Simulation summary

According to r2SCAN, a neutral Bi vacancy (site 1 of 3) in Y4SbBi3 (P2/c) (32-atom cell) (remark: doubtful: the average over energy may be far from the value at the Fermi level itself, and can even change the other way) has a DOS within ~0.4 eV of E$_F$ of 0.217 states/eV per atom. At the AM05 level, ZrRuP (No. 157) shows a DOS within ~0.4 eV of E$_F$ of 0.530 states/eV per atom. At the HSE06 level, SrAgBiSe$_3$ (No. 11) shows a formation energy from the elements of -0.94 eV/atom. As measured, undoped Fe2TiO5 (Cmcm) has a band gap of 2.2 eV. At the HSE06 level, Co replacing Fe in Fe$_2$TiO$_5$ (No. 15) (1 in every 8 substituted) shows a computed width of the largest electronic gap close to E$_F$ of 2.862 eV, a computed energy of the lowest unoccupied state relative to the highest occupied state of 2.862 eV, a total magnetization of the cell of 1 μB and a maximum atom-resolved spin moment of 4.038 μB. At the PBEsol level, EuAuAs (11$\bar{2}$0) (No. 194) (film thickness 8.8 Å) shows a surface energy σ of 0.97 J m⁻². According to r2SCAN, Zn substituting for Sb in a sheet of SbBO3 (1 in 6) (remark: doubtful) has an ionization potential of 6.25 eV. At the r2SCAN+rVV10+SOC level, Pt3ZnSb2 (Cmcm) shows a computed electronic band gap of 0.00 eV. According to r2SCAN+rVV10, Ti3Co2Ru2Al (C2/m) has a DOS within ~0.4 eV of E$_F$ of 0.361 states/eV per atom, a DOS spin polarization near E$_F$ of 64.97 % and a maximum atom-resolved spin moment of 1.084 μB. At the WC level, Ca3Zn (Cmcm) shows a DOS within ~0.4 eV of E$_F$ of 1.030 states/eV per atom. At the PBEsol level, Na2HgF4 (C2/m) shows an effective mass of electrons of 0.70 m_e. According to PBEsol, the (100) surface of KH2NiPO5 (Pmn21) (11.0 Å film) has a magnetization M of 0.20 μB per atom. At the mBEEF level, a neutral N vacancy in LiMgN (F-43m) (48-atom cell) shows a maximum atom-resolved spin moment of 0.012 μB. According to MS0, the (11-20) surface of HgZn2Se2Te (P3m1) (6.3 Å film) (remark: doubtful: it includes the strain energy of another functional's geometry) has a surface energy σ of 0.26 J m⁻². According to r2SCAN, ordered BaSe$_{0.5}$Te$_{0.5}$ (11$\bar{2}$0) (No. 166) (film thickness 19.0 Å) has an E$_{vac}$ − E$_{CBM}$ of 2.27 eV. According to BEEF-vdW, Zn$_3$In$_2$Se$_6$ (No. 146) has a V/N of 27.2 Å³ per atom. At the LDA level, ordered FeGe$_{0.5}$Si$_{0.5}$ (110) (No. 123) (film thickness 3.9 Å) (remark: doubtful: it includes the strain energy of another functional's geometry) shows a surface energy σ of 1.77 J m⁻². According to LC-ωPBE, SnBi4S7 (Cm) (remark: doubtful: the k-mesh, or the interpolation on it, may be too coarse) has a computed electronic band gap of 5.06 eV. According to r2SCAN+rVV10, V substituting for Fe in L12 FePd3 (Pm-3m) (1 in 8) (remark: doubtful: it includes the strain energy of another functional's geometry) has a substitution energy E$_{sub}$ of -0.48 eV. At the PBEsol level, K$_2$PtI$_3$Br (No. 38) (remark: doubtful) shows a direction-averaged hole mass m$_h$ (harmonic mean) of 2.174 m_e. At the PBEsol level, ZrMn$_2$B$_2$ (No. 139) shows a frequency of the lowest Γ-point optical mode (negative values denote imaginary frequencies) of 201.0 cm-1. According to r2SCAN, MgAg$_3$In$_3$ (No. 148) has a DOS within ~0.4 eV of E$_F$ of 0.255 states/eV per atom. According to HSE06, neutral antisite Sc on the La sublattice in LaSc$_2$O$_4$ (No. 227) (cell size N$_{atoms}$ = 56) has a DOS within ~0.4 eV of E$_F$ of 0.323 states/eV per atom. At the HSE06 level, Zn replacing Pd (site 2 of 5) in PtPd$_{12}$Sn$_3$ (No. 123) (1 in every 24 substituted) shows a computed energy of the lowest unoccupied state relative to the highest occupied state of 0.000 eV. At the r2SCAN+D3(BJ)-ATM level, SrLaGaO$_4$ (100) (No. 107) (film thickness 7.7 Å) shows an E$_{vac}$ − E$_{CBM}$ of 1.68 eV.